MACE-MPA-0 (machine-learned potential) predicts that BaMgBiH (P3m1) has a volume per atom of 27 A^3/atom.

PBEsol predicts that LiZnAsO4 (I-4) has a volume per atom of 13 A^3/atom.